DFT results

At the r2SCAN + T-matrix and Boltzmann transport level, a substitutional nickel impurity at the silicon site in β-SiC (q = +2, n_def = 1 × 10²⁰ cm⁻³, no scattering by free carriers) (remark: this method missed its lab check on dopants that give free carriers; the defect's scattering is probably a little low; may not be converged in the phonon mesh) shows a reduction of the lattice thermal conductivity at 300 K of 50 % and an added thermal resistivity at 300 K of 2.0 m K/kW.